{"formula": "CaPd2F6", "sg": "C2/c", "xc": "r²SCAN", "calculated density [g/cm^3]": 4.44}
{"formula": "BaCu4F12", "sg": "No. 229", "xc": "r²SCAN", "calculated density [g/cm^3]": 4.39}
{"formula": "BaSr2Ga2", "sg": "No. 127", "xc": "r²SCAN", "calculated density [g/cm^3]": 4.17}
{"formula": "SbSe2", "sg": "No. 8", "xc": "r2SCAN+rVV10", "calculated density [g/cm^3]": 5.55}
{"formula": "La2Cu4InSn3", "sg": "No. 115", "xc": "r²SCAN", "calculated density [g/cm^3]": 7.79}
{"formula": "Bi2MnTeO8", "sg": "No. 65", "xc": "r2SCAN+U", "calculated density [g/cm^3]": 7.45}
{"formula": "V2Co3Pt4", "sg": "C2/m", "xc": "r²SCAN", "calculated density [g/cm^3]": 14.6}
{"formula": "beta-ferric molybdate", "xc": "r2SCAN+U", "calculated density [g/cm^3]": 3.49}